WMo [Cmmm]; DFT-r2SCAN; 1D u$_{rms}$(W) at 0 K 0.025 Å; 1D u$_{rms}$(Mo) at 0 K 0.030 Å
BiMgO(PO4) [P21/c]; DFT-r2SCAN; 1D u$_{rms}$(Bi) at 0 K 0.031 Å; 1D u$_{rms}$(Mg) at 0 K 0.050 Å; 1D u$_{rms}$(P) at 0 K 0.040 Å; 1D u$_{rms}$(O) at 0 K 0.058 Å